DFT results

compound	space group	theory	remark	energy of formation [eV/atom]
trigonal InGeTe3	P-31m	rVV10	-	-0.16
rhombohedral Ti2Ni3Cu3	R32	SOGGA	doubtful: it includes the strain energy of another functional's geometry	-0.27
monoclinic Hf3CuGa3	C2/m	DFT-r2SCAN	-	-0.52
MgGe2O5	Pbam	r2SCAN+rVV10	doubtful: it includes the strain energy of another functional's geometry	-2.18